cubic zinc-blende AlN with 12.5% of the cations substituted by Ca and 12.5% by Si, stress-free, Al36Ca6Si6N48 SQS supercell, one configuration by DFT-r2SCAN (remark: not checked against measurements) → lattice constant a 4.446 Å
MoNi3 (space group Pmmn), r2SCAN structure, axes a < c < b by DFT-PBEsol → ballistic conductance per area (across the (001) plane) 0.392 ×10¹⁵ S/m², ballistic conductance per area (across the (100) plane) 0.477 ×10¹⁵ S/m², ballistic conductance per area (across the (010) plane) 1.19 ×10¹⁵ S/m², ballistic conductance per area (across the (110) plane) 0.828 ×10¹⁵ S/m², ballistic conductance per area (across the (101) plane) 0.464 ×10¹⁵ S/m², ballistic conductance per area (across the (011) plane) 0.826 ×10¹⁵ S/m²
H-covered AlN(0001)-2×2 with N adatoms, neutral In atom on Al's site, periodic cell with a 1.00 nm² cross section by r2SCAN+rVV10 → change in the cell's outward dipole (with In in the top atomic layer (a covered site), from the slab with In in the fifth atomic layer) 0.01 e Å, change in the cell's outward dipole (with In in the top atomic layer (a site that bears an adatom), from the slab with In in the fifth atomic layer) 0.02 e Å, change in the cell's outward dipole (with In in the third atomic layer, from the slab with In in the fifth atomic layer) 0.04 e Å
wurtzite Ga0.75Sc0.25N doped with 16.7% La on the cation sites, stress-free, Ga28Sc12La8N48 SQS supercell, one configuration by DFT-HSE06 (remark: not checked against measurements) → static permittivity perpendicular to c (at fixed strain) 13.05, static permittivity along c (at fixed strain) 16.33
gas-phase dissociative ionization e⁻ + Hnacnac → CH3NC(CH3)CHC(CH3)NH⁺ (rearranged) + CH3 + 2 e⁻, parent molecule: N,N'-dimethyl-2,4-pentanediimine (enamine) by ωB97M-V//ωB97X-D3(BJ) → thermochemical threshold energy at 0 K 7.79 eV
cubic Sc2O3 (space group Ia-3), As on Sc's site, on the 8a site with 6 O neighbours at a mean 2.12 Å by DD-RSH-CAM → distance from the As atom to its nearest neighbour, O (charge +2) 1.85 Å, displacement of the As atom from the lattice site (charge +2) 0.00 Å, distance from the As atom to its nearest neighbour, O (charge 0) 1.84 Å, displacement of the As atom from the lattice site (charge 0) 0.31 Å
polar orthorhombic ZrO2, Ba substitutional on Zr, using elemental reference phases for the atomic chemical potentials by r2SCAN with HSE06 band edges (remark: not converged with the cell's size; not checked against measurements) → formation energy with Fermi level in mid gap 5.83 eV, most stable charge with Fermi level in mid gap -2 e
a-SiO2 on a-InGaZnO4 (model 2), O atom (bonded to 1 Si at 1.58 Å and 1 In at 1.98 Å with an angle of 141°; 0.2 Å into the amorphous InGaZnO4 from the interface) in a stack by r2SCAN ΔSCF on HSE06 geometries (remark: atoms' shifts narrowly missed their lab check; one small model of the interface) → core-level O 1s binding-energy shift (relative to the mean line inside the amorphous InGaZnO4) 0.41 eV
Al(C2H5)2Br* → Al(C2H5)2* + Br* on the Al-terminated Al3Ta(110) surface by harmonic transition-state theory on RPBE//rev-vdW-DF2 → log10 of the forward rate constant in s⁻¹ (200 °C) 8.9, log10 of the forward rate constant in s⁻¹ (300 °C) 9.5, log10 of the forward rate constant in s⁻¹ (400 °C) 10.0, log10 of the backward rate constant in s⁻¹ (300 °C, per site at unit coverages) 9.8, log10 of the reaction probability per collision from the gas (300 °C) -4.2
NH2/NH-terminated β-Si3N4(0001) (6.0 NH2/nm², 6.0 NH/nm²), etch step (*N)2(*NH)TiF + H2O(g) → (*N)2TiF(OH)···*NH2 (H2O adding across the Ti-N back bond (to *NH); Ti in place of the reacting Si atom), periodic slab with a lateral area of 1.50 nm² by HSE06-D3(BJ)//r2SCAN+rVV10 with a ωB97M-V cluster correction (remark: r2SCAN+rVV10 missed its lab check on barriers) → activation barrier (from the adsorbed state) 0.81 eV, transition-state energy (relative to the separated reactants) 0.31 eV, reverse barrier 0.71 eV
tetragonal (P42/nmc) HfO2 with Te on 12.5% of the cation sites, stress-free, one quasi-random Hf28Te4O64 cell by DFT-HSE06 (remark: not checked against measurements; the tetragonal cell is distorted, and is tetragonal only on average) → calculated band gap (counting any defect levels) 4.9 eV
low-density amorphous structure of InGaZnO4 at 4.75 grams per cubic centimetre, Zn atom (bonded to 4 O; 3.29 Å from the defect) at an O vacancy holding two H (charge 0; as two H on metals; the missing O was bonded to 2 In, 1 Ga and 1 Zn; nearest metals Zn at 2.0 Å, Ga at 2.4 Å, In at 2.5 Å, In at 2.5 Å and Ga at 3.3 Å) by HSE06 on r2SCAN geometries (remark: such values missed their lab check; a learned potential made the glass) → quadrupole coupling C_Q of ⁶⁷Zn 32.0 MHz
splitting of the silicon–nitrogen bond of Si(OH)2-NH in the Si(OH)2NH(SiH2NH)2 ring, a molecular model of silicon nitride, on reaction with HF2⁻ in water, 3 additional explicit waters, etchant concentration 1 mol/L, associative mechanism, alternative to the lowest-energy path located by r2SCAN-D4/SMD//B3LYP-D4 (remark: this method missed its lab check; ωB97M-V's Si-N barriers are far below those from measured etch rates) → Gibbs energy barrier at 25 °C (largest rise from the reactants or any minimum reached first) 54.6 kJ/mol
amorphous In-Zn oxide (In:Zn = 1:1), O atom (bonded to 2 In and 2 Zn at 1.94 to 2.18 Å) (the lower in coupling of 2 such), defect-free, quenched sample 2 by LAK on r2SCAN geometries (remark: such values missed their lab check; a learned potential made the glass) → quadrupole coupling C_Q of ¹⁷O -3.81 MHz
zinc-blende InP, B substitutional on P, charge state -2, free-carrier scattering neglected, defect concentration 1 × 10²⁰ cm⁻³ by HSE06 (partly with r2SCAN force constants) + T-matrix and Boltzmann transport (remark: the same calculation in r2SCAN missed its lab check on dopants that give free carriers) → lattice thermal conductivity at 300 K (with only the defect's mass change) 67.4 W/(m K)
gas-phase reaction Al(CH2CHCH2)Cl2 → AlHCl2 + CH2CCH2 by PBE0-D3(BJ) (remark: a bond opens before this saddle, over an unknown barrier) → magnitude of the transition state's imaginary frequency 644 cm-1, C-H distance in the transition state (breaking bond) 1.778 Å, Al-C distance in the transition state (breaking bond) 2.098 Å, Al-H distance in the transition state (forming bond) 1.634 Å
Al(CH3)2 adsorbed on Al3Sc(111) exposing both Al and Sc atoms by r2SCAN+rVV10//rev-vdW-DF2 (remark: the same calculation in rev-vdW-DF2 missed its lab check) → formation energy (against Al(s), CH4(g) and H2(g)) 0.33 eV
an As vacancy near the interface of Al2O3 on cation-terminated In0.5Ga0.5As(001), 7.9 Å into the In0.5Ga0.5As from interface 2, the lower cation-terminated (001) face of In0.5Ga0.5As against Al2O3, at a site bonded to 2 Ga + 2 In by DFT-r2SCAN (remark: one site in one model; one charge is only metastable; the same calculation in HSE06 missed its lab check) → transition level above valence band of In0.5Ga0.5As (+3/+2) -0.31 eV, transition level above valence band of In0.5Ga0.5As (+3/+1) -0.55 eV, transition level above valence band of In0.5Ga0.5As (+2/+1) -0.79 eV, transition level above valence band of In0.5Ga0.5As (+1/0) 0.49 eV, transition level above valence band of In0.5Ga0.5As (+1/-1) 0.46 eV, transition level above valence band of In0.5Ga0.5As (0/-1) 0.43 eV
CaPdPb (space group P-62m, #189), cell and coordinates from the r²SCAN meta-GGA by LAK → ballistic conductance per area (across the (0001) plane) 0.372 ×10¹⁵ S/m², ballistic conductance per area (across the (10-10) plane) 0.313 ×10¹⁵ S/m², ballistic conductance per area (across the (11-20) plane) 0.318 ×10¹⁵ S/m², ballistic conductance per area (across the (10-11) plane) 0.389 ×10¹⁵ S/m²
the reaction SiICH2CHCH2* → CH2CHCH2* + SiI* on Si-terminated PtSi(011) (axes b < a < c) by harmonic transition-state theory on r2SCAN+rVV10//rev-vdW-DF2 (remark: the same calculation in rev-vdW-DF2 missed its lab check on barriers) → log10 of the forward rate constant in s⁻¹ (200 °C) 5.6, log10 of the forward rate constant in s⁻¹ (300 °C) 7.1, log10 of the forward rate constant in s⁻¹ (400 °C) 8.1, log10 of the backward rate constant in s⁻¹ (300 °C, per site at unit coverages) 8.7
gaseous Hf(NEtMe)3⁻, singlet, anion of: tris(ethylmethylamido)hafnium by ωB97X-D3(BJ) (remark: more diffuse functions might bind the anion more) → zero-point energy 8.933 eV
single Cu adatom on Cu(100) with 25% of the surface-layer atoms replaced by Al by transition-state theory on PBEsol with r2SCAN+rVV10's prefactor (remark: not checked against measurements; the added element's arrangement is assumed) → rate per path of hopping in the easiest direction (25 °C) 330 s⁻¹, rate per path of hopping in the easiest direction (100 °C) 35000 s⁻¹, rate per path of hopping in the easiest direction (250 °C) 6.9e+06 s⁻¹, rate per path of hopping in the easiest direction (400 °C) 1.3e+08 s⁻¹
Si(100)-2×1:H, with a single H on every dimer atom, reaction Ru(C6H6)(chd) → RuC12H14(H)* (in which its Ru-C bond parts, with what it took from the surface in brackets; Ru(C6H6)(chd) = (benzene)(1,3-cyclohexadiene)ruthenium), lateral cell area: 1.18 nm² by r2SCAN+rVV10 (remark: this method missed its lab check on barriers; a lower path may exist) → activation barrier (from the adsorbed state) 1.36 eV, transition-state energy (relative to the separated reactants) 0.79 eV
clean (100) surface of TiN, reaction NMe3 → C3H8N* + H* (by C-H scission, with the H going to the surface's N; NMe3 = trimethylamine), A = 1.16 nm², P = 10 Pa by transition-state theory on rev-vdW-DF2//r2SCAN+rVV10 (remark: this method missed its lab check on sticking probabilities; the product can fall back, so it assumes a further step that takes 1 s; with estimated vibrations) → log10 of the net rate per site in s⁻¹, ignoring competing reactions (150 °C) -18.5, log10 of the net rate per site in s⁻¹, ignoring competing reactions (250 °C) -17.5, log10 of the net rate per site in s⁻¹, ignoring competing reactions (350 °C) -16.8, log10 of the net rate per site in s⁻¹, ignoring competing reactions (450 °C) -16.2
surface reaction Mo(NH2)Br3(ads) → Mo(HBr)(NH)Br2(ads) on Mo/N-terminated β-Mo2N(001) by rev-vdW-DF2 (remark: this method puts whole depositions too far uphill) → reaction energy (each species adsorbed separately) 2.35 eV
hcp Ti, Pt on a lattice site by RPBE (remark: the same calculation in PBEsol missed its lab check) → lowest principal value of the elastic dipole (positive if it expands the crystal) -3.2 eV, middle principal value of the elastic dipole (positive if it expands the crystal) -3.2 eV, highest principal value of the elastic dipole (positive if it expands the crystal) -2.9 eV
bare germanium (001) wafer surface, 2×1 reconstructed, reaction Si3H8(g) → SiH(SiH3)2* + H* (dissociative adsorption) at neighbouring atoms of two dimers in one row (bare Ge and bare Ge), 2.56 nm² slab cell by RPBE//r2SCAN+rVV10 (remark: r2SCAN+rVV10 missed its lab check on barriers) → activation barrier (from the adsorbed state) 0.24 eV, transition-state energy (relative to the separated reactants) 0.73 eV, reverse barrier 1.33 eV, overall barrier (largest rise from any state to a later one) 0.73 eV
Al(CH3CH(CH2)CH3)* → Al* + CH3CH(CH2)CH3* on Al-terminated RuAl(100) by rev-vdW-DF2 → Al-C distance in the transition state (breaking bond) 3.20 Å, magnitude of the transition state's imaginary frequency (rigid slab) 39 cm-1, net Bader charge on the adsorbate in the transition state -0.89 e, zero-point correction to the forward barrier -0.03 eV
the gas-phase reaction SnMe3(SiH3) → SnMe3 + SiH3 by a collision-limit estimate on ωB97M-V//PBE0-D3(BJ) (remark: not checked against measurements) → log10 of an upper bound on the high-pressure rate constant in s⁻¹ (200 °C) -12.7, log10 of an upper bound on the high-pressure rate constant in s⁻¹ (300 °C) -7.3, log10 of an upper bound on the high-pressure rate constant in s⁻¹ (400 °C) -3.5
SiH3Br* → SiH3* + Br* on the Si-terminated NbSi2(10-12) surface by harmonic transition-state theory on optB88-vdW//rev-vdW-DF2 (remark: the same calculation in rev-vdW-DF2 missed its lab check on barriers; it probably has a faster way to split) → log10 of the forward rate constant in s⁻¹ (200 °C) 11.1, log10 of the forward rate constant in s⁻¹ (300 °C) 11.3, log10 of the forward rate constant in s⁻¹ (400 °C) 11.5, log10 of the backward rate constant in s⁻¹ (300 °C, per site at unit coverages) 4.1, log10 of the reaction probability per collision from the gas (300 °C) 0.0
the reaction CO* → C* + O* on Mo(110) precovered with 10.7 O per nm², 1.12 nm² cell by RPBE//rev-vdW-DF2 (remark: the layer has a lower arrangement that the search missed; the layer rearranges into a higher form than its reference, and a lower one may exist; any barrier to entering the layer is left out) → energy of the transition state relative to the gas-phase reactant 0.41 eV
otherwise H-terminated 4H-SiC(0001) with bilayer steps, reaction BH3(g) → BH2* + H* (dissociative adsorption) at two neighbouring atoms of a step's edge (bare C and bare C), 2.62 nm² slab cell by rev-vdW-DF2//r2SCAN+rVV10 (remark: r2SCAN+rVV10 missed its lab check on barriers; a spin crossing wasn't calculated) → activation barrier (from the adsorbed state) -0.01 eV, transition-state energy (relative to the separated reactants) -0.84 eV, reverse barrier 3.61 eV